* Ge4 Ir3 Y2 (Cmce, #64): r²SCAN abs. cross section per particle volume (small sphere in water, 400–700 nm) 15 μm²/μm³, abs. cross section per particle volume (small sphere in water, 700–1350 nm) 5.7 μm²/μm³
* Al1 Ni1 Si1 (R-3m, #166): r²SCAN abs. cross section per particle volume (small sphere in water, 400–700 nm) 16 μm²/μm³, abs. cross section per particle volume (small sphere in water, 700–1350 nm) 7.2 μm²/μm³
* Ca2 Pd3 Y2 (R-3m, #166): r²SCAN abs. cross section per particle volume (small sphere in water, 400–700 nm) 36 μm²/μm³, abs. cross section per particle volume (small sphere in water, 700–1350 nm) 6.5 μm²/μm³
* HfPd6Sn (P4/mmm): r²SCAN abs. cross section per particle volume (small sphere in water, 400–700 nm) 11 μm²/μm³, abs. cross section per particle volume (small sphere in water, 700–1350 nm) 2.9 μm²/μm³
* Ga6 Rh1 Y1 (P4/mmm, #123): r²SCAN abs. cross section per particle volume (small sphere in water, 400–700 nm) 13 μm²/μm³, abs. cross section per particle volume (small sphere in water, 700–1350 nm) 5.0 μm²/μm³
* Pt3 Rh4 Sn1 (C2/m, #12): r²SCAN abs. cross section per particle volume (small sphere in water, 400–700 nm) 12 μm²/μm³, abs. cross section per particle volume (small sphere in water, 700–1350 nm) 2.4 μm²/μm³
* Ag1 Pd5 (Cmmm, #65): r²SCAN abs. cross section per particle volume (small sphere in water, 400–700 nm) 18 μm²/μm³, abs. cross section per particle volume (small sphere in water, 700–1350 nm) 3.6 μm²/μm³
* Pd3SbTe (Pmc21): r²SCAN abs. cross section per particle volume (small sphere in water, 400–700 nm) 24 μm²/μm³, abs. cross section per particle volume (small sphere in water, 700–1350 nm) 5.3 μm²/μm³
* Sr2Zn3InSn4 (P-4m2): r²SCAN abs. cross section per particle volume (small sphere in water, 400–700 nm) 11 μm²/μm³, abs. cross section per particle volume (small sphere in water, 700–1350 nm) 5.1 μm²/μm³
* Cu1 Er1 Pb1 (P6_3mc, #186): r²SCAN abs. cross section per particle volume (small sphere in water, 400–700 nm) 12 μm²/μm³, abs. cross section per particle volume (small sphere in water, 700–1350 nm) 2.6 μm²/μm³
* Sc4HfZr3N8 (R-3m): r²SCAN abs. cross section per particle volume (small sphere in water, 400–700 nm) 42 μm²/μm³, abs. cross section per particle volume (small sphere in water, 700–1350 nm) 3.5 μm²/μm³
* La3Zn4Si2 (C2/m): r²SCAN abs. cross section per particle volume (small sphere in water, 400–700 nm) 18 μm²/μm³, abs. cross section per particle volume (small sphere in water, 700–1350 nm) 6.1 μm²/μm³
* TaPdPtCu (I-4m2): r²SCAN abs. cross section per particle volume (small sphere in water, 400–700 nm) 8.6 μm²/μm³, abs. cross section per particle volume (small sphere in water, 700–1350 nm) 4.2 μm²/μm³
* CaPt5P (P4/mmm): r²SCAN abs. cross section per particle volume (small sphere in water, 400–700 nm) 12 μm²/μm³, abs. cross section per particle volume (small sphere in water, 700–1350 nm) 4.1 μm²/μm³
* Au1 Mg1 Ni4 (F-43m, #216): r²SCAN abs. cross section per particle volume (small sphere in water, 400–700 nm) 17 μm²/μm³, abs. cross section per particle volume (small sphere in water, 700–1350 nm) 4.8 μm²/μm³
* In1 Pd3 Sr4 (Pmm2, #25): r²SCAN abs. cross section per particle volume (small sphere in water, 400–700 nm) 29 μm²/μm³, abs. cross section per particle volume (small sphere in water, 700–1350 nm) 8.4 μm²/μm³